Relaxed structures from a DFT study of Sn on Si's site at the Si core of the Lomer edge dislocation in SiC (F-43m)

They can include metastable forms and reference structures, such as a clean host or a free molecule. Learned potentials proposed many of the starting structures, and made any amorphous part.

The defect in the dipole's cell (C280Si279Sn), relaxed in r2SCAN:
560
Lattice="15.3561 -15.482 -1.5404 15.3562 15.482 1.5401 0 0 12.3218" pbc="T T T"
Si 15.313 -13.821 0
C 13.916 -12.654 0
C 16.966 -12.722 0.001
Si 15.747 -9.396 0
Si 18.826 -9.438 0.001
Si 12.74 -9.324 -0.001
Si 9.73 -9.209 0
C 14.277 -8.265 0
C 17.313 -8.302 0
C 20.431 -8.35 0
C 8.187 -8.195 0.001
C 11.273 -8.212 0
Si 6.625 -5.206 0.041
Si 9.749 -5.206 0.041
Si 12.735 -5.072 0.001
Si 15.733 -4.99 0.001
Si 18.821 -4.948 0
Si 21.966 -4.878 0
Si 25.121 -4.878 0
C 5.184 -4.058 0.001
C 11.191 -4.058 0.001
C 14.166 -3.908 0.001
C 17.216 -3.861 0
C 20.34 -3.79 0
C 26.747 -3.791 0
C 23.544 -3.692 0
Si 7.029 -0.999 0.012
Si 9.347 -1 0.012
Si 4.168 -0.673 0
Si 12.206 -0.673 0
Si 1.12 -0.583 0
Si 15.254 -0.583 0
Si 18.357 -0.517 0
Si 28.73 -0.517 0
Si 21.551 -0.366 0
Si 25.537 -0.366 0
C 8.187 -4.313 0.189
C 15.068 -14.908 1.54
Si 14.075 -11.567 1.54
Si 17.123 -11.629 1.541
C 18.757 -10.554 1.542
C 15.664 -10.489 1.541
C 12.679 -10.379 1.54
Si 14.289 -7.197 1.541
Si 17.325 -7.191 1.541
Si 20.435 -7.201 1.54
Si 23.543 -7.205 1.54
C 12.779 -6.121 1.542
C 15.788 -6.082 1.541
C 18.867 -6.073 1.54
C 21.988 -6.033 1.54
Si 5.254 -3.012 1.542
Si 11.121 -3.013 1.542
Si 14.04 -2.822 1.54
Si 17.096 -2.759 1.54
Si 20.256 -2.667 1.54
Si 26.831 -2.667 1.54
Si 23.544 -2.537 1.54
C 6.776 -2.042 1.539
C 9.599 -2.043 1.539
C 3.931 -1.757 1.54
C 12.444 -1.757 1.54
C 15.464 -1.671 1.54
C 18.559 -1.612 1.54
C 28.528 -1.613 1.54
C 21.771 -1.481 1.54
C 25.316 -1.481 1.54
Si 6.226 1.455 1.547
Si 10.148 1.455 1.547
Si 3.045 1.602 1.542
Si 13.329 1.602 1.541
Si 16.417 1.661 1.54
Si 19.438 1.756 1.54
Si 27.649 1.756 1.54
Si 22.255 2.083 1.54
Si 24.832 2.083 1.54
C 8.187 2.422 1.543
C 4.772 2.669 1.546
C 11.602 2.669 1.546
C 14.764 2.76 1.541
C 17.815 2.827 1.54
C 20.701 3.045 1.54
C 26.386 3.045 1.54
C 23.544 3.32 1.54
Si 6.621 5.95 1.541
Si 9.753 5.95 1.541
Si 12.904 6.043 1.541
Si 15.983 6.085 1.54
Si 18.991 6.158 1.54
Si 22.001 6.273 1.541
C 8.187 7.114 1.541
C 11.3 7.132 1.541
C 14.418 7.18 1.541
C 17.454 7.217 1.54
C 20.457 7.27 1.54
Si 18.996 10.41 1.541
Si 12.91 10.534 1.541
Si 15.998 10.492 1.541
C 14.515 11.621 1.541
C 17.564 11.574 1.541
Si 8.187 -7.197 1.551
Si 11.287 -7.209 1.553
C 6.62 -6.215 1.57
C 9.755 -6.215 1.57
Si 8.187 -3.178 1.593
Si 15.315 -13.822 3.08
C 13.918 -12.656 3.079
C 16.969 -12.724 3.08
Si 15.749 -9.397 3.081
Si 18.826 -9.437 3.081
Si 12.745 -9.331 3.084
Si 9.732 -9.217 3.083
C 14.278 -8.266 3.081
C 17.313 -8.301 3.081
C 20.431 -8.349 3.081
C 8.187 -8.21 3.086
C 11.281 -8.227 3.088
Si 6.646 -5.172 3.089
Si 9.729 -5.172 3.089
Si 12.733 -5.072 3.081
Si 15.73 -4.988 3.081
Si 18.82 -4.947 3.081
Si 21.966 -4.878 3.081
Si 25.121 -4.878 3.081
C 8.187 -4.187 3.109
C 5.181 -4.058 3.081
C 11.194 -4.059 3.081
C 14.162 -3.906 3.081
C 17.214 -3.86 3.081
C 20.339 -3.79 3.081
C 26.749 -3.79 3.081
C 23.544 -3.692 3.081
Si 7.037 -1.029 3.082
Si 9.338 -1.03 3.082
Si 4.177 -0.674 3.081
Si 12.197 -0.674 3.081
Si 1.126 -0.583 3.08
Si 15.249 -0.583 3.08
Si 18.354 -0.517 3.08
Si 28.733 -0.517 3.08
Si 21.55 -0.366 3.08
Si 25.538 -0.366 3.08
C 5.895 0.385 3.082
C 10.479 0.385 3.082
C 2.798 0.517 3.081
C 13.576 0.517 3.08
C 16.663 0.574 3.08
C 19.76 0.67 3.08
C 27.327 0.671 3.08
C 22.725 1.066 3.08
C 24.362 1.066 3.08
Si 8.187 3.585 3.082
Si 4.904 3.771 3.083
Si 11.471 3.77 3.083
Si 14.608 3.852 3.081
Si 17.656 3.914 3.08
Si 20.608 4.096 3.08
Si 26.479 4.096 3.08
Si 23.544 4.285 3.08
C 6.595 4.79 3.082
C 9.779 4.79 3.082
C 12.973 4.928 3.082
C 16.067 4.993 3.081
C 19.051 5.103 3.08
C 22.012 5.266 3.08
C 25.075 5.266 3.08
Si 11.296 8.281 3.081
Si 14.406 8.291 3.081
Si 17.442 8.285 3.081
Si 20.444 8.273 3.094
C 9.743 9.449 3.081
C 12.864 9.408 3.081
C 15.942 9.4 3.081
C 18.952 9.361 3.082
Si 14.635 12.723 3.08
Si 17.691 12.66 3.08
C 16.267 13.811 3.08
C 15.068 -14.907 4.621
Si 14.078 -11.571 4.621
Si 17.124 -11.63 4.62
C 18.758 -10.554 4.619
C 15.665 -10.49 4.62
C 12.684 -10.387 4.621
Si 8.187 -7.195 4.621
Si 11.278 -7.199 4.621
Si 14.287 -7.197 4.621
Si 17.324 -7.19 4.621
Si 20.434 -7.201 4.621
Si 23.543 -7.204 4.621
C 6.636 -6.192 4.621
C 9.738 -6.192 4.621
C 12.776 -6.12 4.621
C 15.786 -6.081 4.621
C 18.866 -6.073 4.621
C 21.988 -6.033 4.621
Si 8.187 -3.172 4.621
Si 5.253 -3.014 4.621
Si 11.122 -3.014 4.621
Si 14.039 -2.821 4.621
Si 17.095 -2.758 4.621
Si 20.255 -2.666 4.621
Si 26.832 -2.666 4.621
Si 23.544 -2.537 4.621
C 6.772 -2.042 4.621
C 9.603 -2.043 4.621
C 3.931 -1.757 4.621
C 12.444 -1.757 4.621
C 15.463 -1.67 4.621
C 18.558 -1.612 4.621
C 28.529 -1.612 4.621
C 21.771 -1.481 4.621
C 25.317 -1.481 4.621
Si 6.233 1.443 4.621
Si 10.142 1.442 4.621
Si 3.048 1.6 4.621
Si 13.327 1.6 4.621
Si 16.415 1.66 4.62
Si 19.437 1.755 4.62
Si 27.65 1.755 4.62
Si 22.254 2.082 4.62
Si 24.833 2.082 4.62
C 8.187 2.416 4.621
C 4.778 2.662 4.621
C 11.596 2.662 4.621
C 14.762 2.758 4.621
C 17.813 2.826 4.62
C 20.7 3.044 4.62
C 26.387 3.044 4.619
C 23.544 3.318 4.619
Si 6.621 5.951 4.621
Si 9.753 5.951 4.621
Si 12.905 6.045 4.621
Si 15.982 6.085 4.621
Si 18.986 6.151 4.624
Si 21.999 6.265 4.623
C 8.187 7.115 4.621
C 11.3 7.133 4.621
C 14.418 7.18 4.621
C 17.453 7.215 4.621
C 20.45 7.255 4.628
Si 18.998 10.41 4.621
Si 12.911 10.535 4.621
Si 16.001 10.494 4.621
C 14.517 11.622 4.621
C 17.569 11.576 4.621
C 8.187 -4.187 6.133
Si 15.314 -13.822 6.162
C 13.917 -12.656 6.162
C 16.967 -12.723 6.16
Si 15.749 -9.397 6.161
Si 18.827 -9.439 6.16
Si 12.745 -9.332 6.158
Si 9.732 -9.217 6.159
C 14.278 -8.267 6.16
C 17.313 -8.302 6.161
C 20.431 -8.35 6.161
C 8.187 -8.21 6.156
C 11.281 -8.227 6.153
Si 6.646 -5.172 6.152
Si 9.729 -5.172 6.152
Si 12.733 -5.072 6.161
Si 15.73 -4.988 6.161
Si 18.82 -4.947 6.161
Si 21.966 -4.878 6.161
Si 25.121 -4.878 6.161
C 5.181 -4.058 6.161
C 11.194 -4.059 6.161
C 14.162 -3.906 6.161
C 17.214 -3.86 6.161
C 20.339 -3.79 6.161
C 26.749 -3.79 6.161
C 23.544 -3.692 6.161
Si 7.037 -1.029 6.16
Si 9.338 -1.03 6.16
Si 4.177 -0.674 6.161
Si 12.197 -0.674 6.161
Si 1.126 -0.583 6.161
Si 15.249 -0.583 6.161
Si 18.354 -0.517 6.161
Si 28.733 -0.517 6.161
Si 21.55 -0.366 6.161
Si 25.538 -0.366 6.161
C 5.895 0.385 6.16
C 10.479 0.385 6.16
C 2.798 0.517 6.161
C 13.576 0.517 6.161
C 16.663 0.575 6.161
C 19.76 0.671 6.161
C 27.327 0.671 6.161
C 22.725 1.067 6.161
C 24.362 1.066 6.161
Si 8.187 3.585 6.16
Si 4.904 3.771 6.159
Si 11.47 3.77 6.159
Si 14.607 3.852 6.16
Si 17.653 3.91 6.161
Si 20.606 4.093 6.161
Si 26.482 4.093 6.161
Si 23.544 4.281 6.161
C 6.595 4.79 6.16
C 9.779 4.79 6.16
C 12.973 4.927 6.159
C 16.066 4.992 6.161
C 19.047 5.095 6.161
C 22.011 5.259 6.161
C 25.076 5.259 6.161
Si 11.297 8.281 6.161
Si 14.407 8.291 6.161
Si 17.444 8.285 6.161
Si 20.453 8.283 6.161
C 9.743 9.449 6.161
C 12.865 9.409 6.161
C 15.945 9.4 6.161
C 18.954 9.362 6.161
Si 14.636 12.724 6.161
Si 17.692 12.661 6.161
C 16.268 13.812 6.161
Si 8.187 -3.177 7.649
C 15.064 -14.907 7.702
Si 14.075 -11.567 7.702
Si 17.122 -11.63 7.701
C 18.757 -10.555 7.701
C 15.664 -10.489 7.701
C 12.679 -10.379 7.702
Si 8.187 -7.197 7.691
Si 11.287 -7.209 7.688
Si 14.289 -7.197 7.701
Si 17.325 -7.192 7.701
Si 20.435 -7.201 7.701
Si 23.543 -7.205 7.701
C 6.62 -6.215 7.672
C 9.755 -6.215 7.672
C 12.779 -6.121 7.7
C 15.788 -6.082 7.7
C 18.867 -6.074 7.701
C 21.988 -6.034 7.701
Si 5.254 -3.012 7.7
Si 11.121 -3.013 7.7
Si 14.04 -2.821 7.701
Si 17.096 -2.759 7.701
Si 20.256 -2.666 7.701
Si 26.831 -2.667 7.701
Si 23.544 -2.537 7.701
C 6.776 -2.042 7.703
C 9.599 -2.042 7.703
C 3.931 -1.757 7.702
C 12.444 -1.757 7.701
C 15.464 -1.671 7.701
C 18.559 -1.612 7.701
C 28.528 -1.612 7.701
C 21.771 -1.481 7.701
C 25.316 -1.481 7.701
Si 6.226 1.455 7.694
Si 10.148 1.455 7.694
Si 3.046 1.602 7.7
Si 13.329 1.602 7.7
Si 16.417 1.66 7.702
Si 19.438 1.755 7.702
Si 27.649 1.755 7.702
Si 22.254 2.083 7.702
Si 24.833 2.082 7.702
C 8.187 2.421 7.698
C 4.773 2.669 7.696
C 11.601 2.669 7.696
C 14.764 2.759 7.701
C 17.814 2.826 7.702
C 20.7 3.044 7.702
C 26.387 3.044 7.702
C 23.544 3.319 7.702
Si 6.621 5.95 7.701
Si 9.753 5.95 7.701
Si 12.904 6.043 7.701
Si 15.982 6.084 7.701
Si 18.986 6.15 7.698
Si 21.999 6.265 7.699
C 8.187 7.114 7.701
C 11.299 7.132 7.701
C 14.417 7.179 7.701
C 17.453 7.215 7.701
C 20.45 7.255 7.694
Si 18.998 10.41 7.701
Si 12.911 10.535 7.701
Si 16.001 10.494 7.701
C 14.517 11.622 7.701
C 17.569 11.576 7.701
C 8.187 -4.313 9.053
Si 15.313 -13.821 9.242
C 13.915 -12.654 9.242
C 16.966 -12.722 9.242
Si 15.747 -9.397 9.241
Si 18.826 -9.439 9.241
Si 12.74 -9.324 9.242
Si 9.73 -9.209 9.241
C 20.431 -8.35 9.241
C 14.277 -8.265 9.242
C 17.313 -8.302 9.241
C 8.187 -8.195 9.241
C 11.273 -8.212 9.241
Si 6.625 -5.206 9.201
Si 9.749 -5.206 9.201
Si 12.735 -5.072 9.241
Si 15.733 -4.99 9.241
Si 18.821 -4.948 9.241
Si 21.966 -4.878 9.241
Si 25.121 -4.878 9.241
C 5.184 -4.058 9.241
C 11.191 -4.058 9.241
C 14.166 -3.908 9.241
C 17.216 -3.861 9.241
C 20.34 -3.79 9.241
C 26.747 -3.791 9.241
C 23.544 -3.692 9.241
Si 7.028 -0.999 9.23
Si 9.347 -1 9.23
Si 4.168 -0.673 9.242
Si 12.206 -0.673 9.242
Si 1.121 -0.584 9.242
Si 15.254 -0.584 9.242
Si 18.357 -0.517 9.242
Si 28.731 -0.517 9.242
Si 21.551 -0.366 9.242
Si 25.537 -0.366 9.242
C 5.885 0.408 9.228
C 10.489 0.408 9.228
C 2.793 0.519 9.241
C 13.582 0.519 9.241
C 16.666 0.575 9.242
C 19.762 0.671 9.242
C 27.325 0.671 9.242
C 22.725 1.066 9.242
C 24.362 1.066 9.242
Si 8.187 3.584 9.241
Si 4.904 3.769 9.24
Si 11.47 3.768 9.24
Si 14.608 3.852 9.241
Si 17.656 3.914 9.242
Si 20.608 4.096 9.242
Si 26.479 4.097 9.242
Si 23.544 4.285 9.242
C 6.595 4.788 9.241
C 9.78 4.788 9.241
C 12.973 4.926 9.241
C 16.067 4.993 9.241
C 19.051 5.103 9.242
C 22.012 5.266 9.242
C 25.075 5.266 9.242
Si 11.296 8.28 9.241
Si 14.405 8.29 9.241
Si 17.441 8.285 9.241
Si 20.444 8.273 9.228
C 9.743 9.448 9.241
C 12.864 9.408 9.241
C 15.942 9.399 9.241
C 18.952 9.361 9.24
Si 14.635 12.723 9.242
Si 17.691 12.66 9.242
C 16.267 13.811 9.242
C 15.064 -14.906 10.782
Si 14.074 -11.567 10.782
Si 17.122 -11.63 10.782
C 18.757 -10.555 10.782
C 15.663 -10.489 10.782
C 12.678 -10.378 10.782
Si 8.187 -7.184 10.782
Si 11.274 -7.189 10.782
Si 14.287 -7.196 10.782
Si 17.325 -7.191 10.782
Si 20.435 -7.202 10.782
Si 23.543 -7.205 10.782
C 6.641 -6.173 10.782
C 9.733 -6.173 10.782
C 12.777 -6.118 10.782
C 15.787 -6.082 10.782
C 18.867 -6.074 10.782
C 21.988 -6.034 10.782
Sn 8.187 -3.247 10.782
Si 5.216 -3 10.782
Si 11.159 -3.001 10.782
Si 14.061 -2.822 10.782
Si 17.104 -2.759 10.782
Si 20.258 -2.666 10.782
Si 26.829 -2.667 10.782
Si 23.544 -2.537 10.782
C 6.647 -1.916 10.782
C 9.728 -1.916 10.782
C 3.887 -1.757 10.782
C 12.488 -1.757 10.782
C 15.481 -1.671 10.782
C 18.565 -1.613 10.782
C 28.522 -1.613 10.782
C 21.773 -1.481 10.782
C 25.314 -1.481 10.782
Si 6.228 1.449 10.782
Si 10.146 1.449 10.782
Si 3.044 1.602 10.782
Si 13.33 1.601 10.782
Si 16.418 1.661 10.782
Si 19.439 1.756 10.782
Si 27.648 1.756 10.782
Si 22.255 2.083 10.782
Si 24.832 2.083 10.782
C 8.187 2.419 10.782
C 4.774 2.666 10.782
C 11.601 2.665 10.782
C 14.765 2.76 10.782
C 17.815 2.827 10.782
C 20.701 3.046 10.782
C 26.386 3.046 10.782
C 23.544 3.32 10.782
Si 6.621 5.949 10.782
Si 9.753 5.949 10.782
Si 12.904 6.043 10.782
Si 15.983 6.085 10.782
Si 18.991 6.158 10.783
Si 22.001 6.273 10.781
C 8.187 7.114 10.782
C 11.3 7.132 10.782
C 14.418 7.179 10.782
C 17.454 7.217 10.782
C 20.457 7.27 10.782
Si 18.996 10.41 10.781
Si 12.91 10.534 10.782
Si 15.998 10.492 10.781
C 14.515 11.621 10.782
C 17.564 11.574 10.781
C 5.885 0.408 12.336
C 10.489 0.408 12.336
C 2.792 0.519 12.323
C 13.582 0.519 12.323
C 16.667 0.576 12.322
C 19.762 0.671 12.322
C 27.325 0.671 12.322
C 22.725 1.067 12.322
C 24.362 1.067 12.322
Si 8.187 3.584 12.323
Si 4.904 3.769 12.323
Si 11.471 3.768 12.323
Si 14.609 3.852 12.322
Si 17.657 3.915 12.322
Si 20.609 4.098 12.322
Si 26.478 4.098 12.322
Si 23.544 4.286 12.322
C 6.595 4.788 12.322
C 9.78 4.788 12.322
C 12.973 4.926 12.322
C 16.068 4.993 12.322
C 19.052 5.104 12.322
C 22.013 5.268 12.322
C 25.074 5.268 12.322
Si 11.296 8.28 12.322
Si 14.406 8.29 12.322
Si 17.444 8.286 12.322
Si 20.456 8.293 12.322
C 9.743 9.448 12.322
C 12.864 9.408 12.322
C 15.943 9.4 12.322
C 18.954 9.364 12.322
Si 14.627 12.723 12.322
Si 17.67 12.66 12.322
C 16.25 13.811 12.322
